With hybrid DFT (HSE06), we obtain for a F–F defect pair (F_i–F_O) in quartz (SiO2) (P3221) (charge -1, spin 1/2, about C1 symmetry, nucleus: O with 2 Si at 1.61 to 1.65 Å, 1.65 Å from the atom with the most spin) (remark: this charge is never the stable one) a site-projected net spin of p character (PAW sphere) of 0.017 electrons.

With hybrid DFT (HSE06), we obtain for a vacancy–Ge defect pair (V_N–Ge_Si) in β-Si3N4 (charge -2, spin 1/2, on the N site with 3 Si at a mean 1.74 Å, about Cs symmetry, nucleus: N with 2 Si at 1.69 to 1.72 Å and 1 Ge at 2.01 Å, 2.01 Å from the atom with the most spin) a site-projected net spin of p character (PAW sphere) of -0.006 electrons.